First-principles data

hybrid DFT (HSE06) gives CmCl3 [P63/m] (+3.6% shear strain between [11-20] and [1-100]) a magnetic moment of 1.8 μB per atom.
MACE-MPA-0 (machine-learned potential) gives cubic GaPdZr<sub>6</sub> [Pm-3, #200] a lowest optical phonon at the zone centre (negative if imaginary) of 75.50 cm⁻¹.